Simulation summary

1. orthorhombic Si2CGe (Pmm2): PBEsol a-axis lattice constant 3.368 Å, b-axis lattice constant 3.566 Å, c-axis length 5.115 Å